Simulation summary

At the RPBE//r²SCAN+rVV10 level, the etch step (*O)3Si(NH2) + HCl(g) → (*O)2SiCl(NH2) + *OH (HCl breaking the Si-O back bond) on α-cristobalite SiO<sub>2</sub>(101) surface with 4.9 single silanols/nm² (1.63 nm² slab model) (remark: not checked against measurements) shows an adsorption energy of the pre-reaction complex (negative if exothermic) of -0.05 eV, an E<sub>rxn</sub> (product minus isolated reactants) of 1.68 eV and an energy of reaction from isolated reactants to product at the most favorable site sampled of 0.46 eV.
According to HSE06-D3(BJ)//r²SCAN+rVV10, the reaction BCl3(g) + H* → BCl2* + HCl(g) (exchange with a surface group; the two bonds swap partners) at a surface Si atom on H-covered Si(001)-2×1 (lateral cell area of 2.36 nm²) (remark: not checked against measurements) has a precursor-state adsorption energy before reaction (negative = bound) of -0.36 eV, an energy change on going from the separated reactants to the separated products of 0.43 eV, an energy of reaction from isolated reactants to adsorbed products, before any product desorbs of 0.23 eV and an energy cost of desorbing the gaseous product from the surface of 0.20 eV.
According to ωB97M-V//r²SCAN+rVV10, the reaction H2(g) + Cl* → H* + HCl(g) (exchange with a surface group; the two bonds swap partners) at a surface Si atom on Cl-covered Si(001)-2×1, with one Ge atom just under the site (2.36 nm² cell) (remark: not checked against measurements) has a precursor-state adsorption energy before reaction (negative = bound) of -0.04 eV, an energy change on going from the separated reactants to the separated products of 0.73 eV, an energy of reaction from isolated reactants to adsorbed products, before any product desorbs of 0.59 eV and an energy cost of desorbing the gaseous product from the surface of 0.14 eV.